Simulation summary

Y4Zr3O12 (space group P-1)
functional: r2SCAN meta-GGA
average volume per atom: 13.3 Å3/atom

Ga3MnRb (space group Pm-3m)
functional: r2SCAN meta-GGA
average volume per atom: 22.1 Å3/atom

Zn3WAs4 (space group P-1)
functional: r2SCAN+rVV10
average volume per atom: 18.2 Å3/atom

SrSb2 (space group P2_1/m)
functional: r2SCAN+rVV10
average volume per atom: 31.9 Å3/atom